crystal	case	method	remark	quadrupole coupling C_Q of ¹¹⁵In [MHz]
amorphous In-Zn oxide (In:Zn = 5:1)	In atom (bonded to 5 O; 3.67 Å from the defect) at an O vacancy (charge +2; the missing O was bonded to 3 In; nearest metals In at 2.5 Å, In at 2.6 Å, In at 2.6 Å, In at 3.4 Å and In at 3.4 Å)	HSE06 on r²SCAN geometries	such values missed their lab check, which had only other elements; a learned potential made the glass	178